We ran MACE-MPA-0+D3(BJ) (machine-learned potential) on HfSn$_3$S$_3$Se$_5$ (space group P3m1) and found that its mean atomic volume is 24 Å^3/atom.